trigonal PoTe [No. 164] by r2SCAN+rVV10 -> density 7.86 g/cm³, cohesive energy 2.48 eV/atom
trigonal Ni2O3Zn(10-12) surface [No. 164] by r2SCAN -> surface energy 1.0 J/m²
orthorhombic Ba2CuF6 [No. 64] by r2SCAN+U+rVV10, with HSE06's ε∞ -> highest vibration at Γ, with the longitudinal shift 561 cm⁻¹, total width of the hyperbolic ranges 301 cm⁻¹
ScSi [I41/amd], (001) surface by r2SCAN -> work function 2.6 eV
hexagonal bismuth mononitride (BiN) [No. 186] by r2SCAN -> volume 21 Å³ per atom
orthorhombic AgBr5Hg4 [No. 44] by r2SCANh (remark: without LO-TO splitting) -> top optical phonon 204 cm⁻¹
monoclinic ordered Mg0.25Cd0.5Zn0.25Sb [No. 4] by r2SCAN -> energy of formation -0.2 eV per atom
monoclinic ordered Ta0.5Nb0.5N [No. 6] by r2SCAN -> density 10.96 g/cm³, energy above competing phases 6 meV/atom, cohesive energy 7.31 eV/atom, states at Fermi level 0.09 per eV per atom
MgAs4 [P41212], (210) surface by r2SCAN -> surface energy 0.7 J/m²
cubic AlAs7 [No. 198] by HSE06 -> theoretical least direct gap 1.08 eV
orthorhombic AuBiO2 [No. 19] by r2SCAN -> volume 17 Å³ per atom
tetragonal Mg3O4Ti [No. 139] by r2SCAN+U -> bulk modulus 165 GPa
monoclinic P4RuTi [No. 10] by HSE06 -> energy of formation -0.6 eV per atom
rhombohedral B3NO3 [No. 155] by fully quasi-harmonic phonons in HSE06 (with r2SCAN's k-mesh correction) -> mean linear thermal expansion at 300 K in the full quasi-harmonic approximation by HSE06 13.6 10⁻⁶/K
tetragonal Cu2Ho2In [No. 127] by r2SCAN -> volume 21 Å³ per atom
tetragonal I8In5La [No. 82] by r2SCAN+rVV10 -> energy of formation -0.8 eV per atom
rhombohedral lanthanum oxyfluoride by HSE06 -> theoretical least direct gap 5.85 eV
La6Ni6P16S [Cm] by Meep, on r2SCAN -> wire-grid extinction ratio at 248 nm 35.1 dB, wire-grid transmittance at 248 nm 44 %
orthorhombic titanium oxydibromide (TiOBr2) [No. 44] by HSE06+D3 -> theoretical band gap 2.7 eV
MoO3 [C2/m], gap: G0W0 by the Bethe-Salpeter equation (on r2SCAN's bands, from G0W0's gap) -> theoretical photon energy of the first bright exciton (counted from G0W0's gap) 4.35 eV
triclinic Al11NO15 [No. 1] by r2SCANh -> net moment 0.0 μB per atom
chalcopyrite GeSb2Zn(110) surface [No. 122] by r2SCAN+rVV10 -> surface energy 0.7 J/m²
K3Na2AlGe2S8 [P1] by Boltzmann equation in r2SCAN -> mean width of the phonons, as a share of their frequency, at 300 K by the Boltzmann equation in r2SCAN 15.69 %
CaDy3Ni6P6O2 [P4mm] by r2SCAN -> shear modulus 57 GPa, Young's modulus 148 GPa
monoclinic Ir2KO4 [No. 11], double counting: following, bands: r2scan, kelvin: 600 by r2SCAN+DMFT at 600 K, paramagnetic, with an assumed rate for phonons -> resistivity at 600 K by DMFT 759 μΩ cm
spinel CdLu2S4 by r2SCAN+rVV10 with independent particles and HSE06's gap, where absorption reaches 1 per μm (remark: 0.32 eV above the gap) -> photon energy at which absorption reaches 1 per μm 2.44 eV
Bi2HfO4S [Pc] by r2SCAN+rVV10 -> net moment 0.0 μB per atom
MgGa2Te4 [I-4] by r2SCAN+rVV10 -> net moment 0.0 μB per atom
TcRu5B12 [P-62m], spin-orbit: if heavy by r2SCAN -> logarithmic mean energy of the phonons that couple in r2SCAN, with any correction for spin-orbit coupling 30.7 meV, product of λ and the phonons' mean square energy in r2SCAN, with any correction for spin-orbit coupling 485 meV²
rhombohedral C10Mo4Sc4TaTi [No. 166] by r2SCAN -> bulk modulus 262 GPa
orthorhombic B3NSc3(010) surface [No. 63] by PBEsol -> surface energy 1.3 J/m²
monoclinic ordered Cs2TeSe1.5S0.5(111) surface [No. 6] by r2SCAN+rVV10 -> surface energy 0.3 J/m²